## CuAgGa2S2Se2 (P1, No. 1), in the CuAgIn2S2Se2 lattice
DFT (LDA) results
remark: doubtful: the gap is so narrow that the bands may be crossed or inverted
theoretical minimum direct band gap: 0.063 eV